{"compound": "atomic S on the Si/Ti-terminated TiSi(210) surface", "system": "axes b < c < a, 1.0 S atoms/nm², most stable site", "method": "rev-vdW-DF2", "maximal displacement magnitude among host atoms [Å]": 0.22, "energy penalty for host lattice deformation [eV]": 0.20}
{"compound": "surface-bound F atom on the Si-terminated ZrSi2(021) slab", "system": "axes c < a < b, the most weakly bound atom of an adsorbed layer of 4.9 F atoms/nm² (3 per cell), with the others left on the surface, most stable site", "method": "rev-vdW-DF2", "maximum displacement d_max of any host atom in response to all F in the supercell [Å]": 0.31, "energy cost of the host-lattice distortion caused by all F atoms in the cell together [eV]": 0.45}